Task: estimate the r2SCAN result for near-interface Zn_Al in an a-Al2O3/a-InGaZn4O7 stack (within a-Al2O3, 1.9 Å beyond interface 2, first shell of 5 O) (remark: one site in one model; shallow levels aren't counted).
Answer: thermodynamically stable charge state with E_F at the valence band maximum of amorphous InGaZn4O7 1 e and stable charge q with the Fermi energy at the amorphous InGaZn4O7 conduction-band edge -1 e

Q: What does HISS give for substitutional nitrogen (N_O) with additional hydrogen near the a-HfO2/a-InGaZn4O7 heterointerface (0.5 Å from interface 1 on the amorphous InGaZn4O7 side) (remark: one site in one model; shallow levels aren't counted; the passivant doesn't stay bonded at the defect; a nearby site is lower; a lower state of another sort isn't counted; includes a wider rearrangement of the stack; a more oxidized form may be more stable; its depth differs with its charge)?
A: The thermodynamically stable charge state with E_F at the valence band maximum of amorphous InGaZn4O7 is 6 e.